[r2SCAN+rVV10//rev-vdW-DF2] surface reaction CH3F* → CH3* + F* over ZrSi2(021), Si-terminated, axes c < a < b (remark: the same calculation in rev-vdW-DF2 missed its lab check; a structure isn't fully relaxed): activation barrier relative to the adsorbed reactant = 0.82 eV, transition-state energy referenced to the vapor-phase reactant = 0.45 eV